DFT (r2SCAN) predicts that kagome CoSn has a shear modulus of 65 GPa and a Young's modulus of 163 GPa.